With rev-vdW-DF2, we obtain for In replacing Mo in MoNbSe2Te2 [P-6m2] (1 in 4) a substitution energy E_sub of 2.4 eV.

With r2SCAN+SOC, we obtain for Sb replacing Mo in MoVN2 [P-6m2] (1 in 8) (remark: doubtful: it includes the strain energy of another functional's geometry) a substitution energy E_sub of 5.8 eV.

With PET-OMat-S+D3(BJ) (machine-learned potential), we obtain for Nb replacing W in ordered W0.5Mo0.5SSe [P-6m2] (1 in 4) a substitution energy E_sub of -0.8 eV.

With PBE, we obtain for Sn substituting for Zn (site 1 of 5) in MgZn5O6 [Cm] (1 in 15) (remark: doubtful: it includes the strain energy of another functional's geometry) a substitution energy E_sub of 1.7 eV.

With LDA, we obtain for Cl replacing O (next to 3 Sn) in SnZrO4 [P-3m1] (1 in 16) (remark: doubtful: it includes the strain energy of another functional's geometry) a substitution energy E_sub of 2.3 eV.

With PBEsol, we obtain for N substituting for C in Nb2CP [P63/mmc] (1 in 8) a substitution energy E_sub of -0.7 eV.

Calculations on Zn replacing Al (next to 9 Al and 2 Ru) in Al12CuRu [Amm2] (1 in 48) with PBEsol yield a substitution energy E_sub of 0.2 eV.

With r2SCAN+D3(BJ), we obtain for Si replacing Ga (next to 3 As and 1 P) in ordered Ga0.5Al0.5P0.5As0.5 [P3m1] (1 in 8) (remark: doubtful: it includes the strain energy of another functional's geometry) a substitution energy E_sub of 1.6 eV.

With r2SCAN, we obtain for W replacing Hf in Hf2CN [R-3m] (1 in 14) a substitution energy E_sub of 3.1 eV.

Calculations on In replacing Pb in tetragonal TiPbO3 (1 in 6) with PBEsol yield a substitution energy E_sub of 1.1 eV.

With r2SCAN, we obtain for F substituting for O in MgZnO2 [R-3m] (1 in 14) a substitution energy E_sub of 1.5 eV.

With PBE+D3(BJ), we obtain for S substituting for Se (site 2 of 4) in WHf3Se8 [Pmm2] (1 in 16) a substitution energy E_sub of -0.6 eV.

With PBEsol, we obtain for Sb replacing Sn in Bi3Sn3Th2 [R-3m] (1 in 12) a substitution energy E_sub of 0.0 eV.

Calculations on S replacing Te (3-fold site) in SnGe2SeTe2 [P3m1] (1 in 8) with PBEsol (remark: doubtful: it includes the strain energy of another functional's geometry) yield a substitution energy E_sub of -0.3 eV.

With PBE, we obtain for F replacing O (site 2 of 2) in TiMg2GeO6 [R3] (1 in 24) a substitution energy E_sub of 0.3 eV.

With PBEsol, we obtain for O replacing N (site 2 of 7) in Al2Sc2Y3N7 [R3m] (1 in 21) (remark: doubtful: it includes the strain energy of another functional's geometry) a substitution energy E_sub of -2.8 eV.

Calculations on Se replacing P in GaLi2PTe [P4/mmm] (1 in 5) with PW91 (remark: doubtful: it includes the strain energy of another functional's geometry) yield a substitution energy E_sub of -0.9 eV.

Calculations on Sn replacing Si (next to 3 Ni and 6 Pd) in NiPdSi [P31m] (1 in 9) with PET-OMat-S (machine-learned potential) yield a substitution energy E_sub of 1.1 eV.

With WC, we obtain for Cu replacing Pd in PdTe2 [Pa-3] (1 in 8) (remark: doubtful: it includes the strain energy of another functional's geometry) a substitution energy E_sub of 1.0 eV.

With PBE+D3(BJ), we obtain for Pb replacing Al in ordered In0.5Al0.5N [R3m] (1 in 7) (remark: doubtful: it includes the strain energy of another functional's geometry) a substitution energy E_sub of 4.3 eV.

With MACE-MPA-0 (machine-learned potential), we obtain for Cl replacing Te (site 2 of 2) in TaHf4S6Te4 [P-3m1] (1 in 16) (remark: doubtful: it includes the strain energy of another functional's geometry) a substitution energy E_sub of -1.5 eV.

Calculations on H replacing N in ordered Ta0.5Nb0.5N [P-6] (1 in 18) with PBEsol yield a substitution energy E_sub of 3.4 eV.

Calculations on Cl replacing C in WTiC2 [R-3m] (1 in 26) with PET-OMat-S (machine-learned potential) yield a substitution energy E_sub of 0.9 eV.

Calculations on Bi replacing Sn in ordered Sn0.2Si0.8C [P3m1] (1 in 4) with PBE yield a substitution energy E_sub of 2.9 eV.

With SevenNet-l3i5 (machine-learned potential), we obtain for Cl replacing S (site 3 of 3) in ordered Hf0.5Zr0.5S1.5Se0.5 [Pm] (1 in 12) (remark: doubtful: it includes the strain energy of another functional's geometry) a substitution energy E_sub of -0.7 eV.

Calculations on C substituting for H in BaGa2H2 [P-3m1] (1 in 12) with PBE yield a substitution energy E_sub of 4.4 eV.

With PBE+D3, we obtain for Ga substituting for Al in AuAlAsBr [Cc] (1 in 8) (remark: doubtful: it includes the strain energy of another functional's geometry) a substitution energy E_sub of 0.5 eV.

Calculations on Zn replacing Ga (site 2 of 4) in Ga4CdAs4Se [Cm] (1 in 12) with SCAN (remark: doubtful: it includes the strain energy of another functional's geometry) yield a substitution energy E_sub of 0.7 eV.

Calculations on F replacing N (site 1 of 2) in Hf3CN2 [C2/c] (1 in 12) with r2SCAN+D3(BJ)-ATM (remark: doubtful: it includes the strain energy of another functional's geometry) yield a substitution energy E_sub of 0.7 eV.

With PBE+rVV10L, we obtain for Sb replacing Se in ReMoS3Se [P3m1] (1 in 4) (remark: doubtful: it includes the strain energy of another functional's geometry) a substitution energy E_sub of -0.1 eV.

Calculations on F replacing O in Al6O [R-3m] (1 in 4) with SevenNet-0 (machine-learned potential) yield a substitution energy E_sub of 1.3 eV.

With rev-vdW-DF2, we obtain for As replacing S (site 2 of 3) in ordered Zr0.5Ti0.5S1.5Se0.5 [P3m1] (1 in 12) a substitution energy E_sub of 2.4 eV.